- Nb5YK2O15 [Cmmm]: r2SCAN mean Bader charge on potassium atoms 0.88 e, mean Bader charge on yttrium atoms 2.29 e, mean Bader charge on niobium atoms 2.91 e, mean Bader charge on oxygen atoms -1.24 e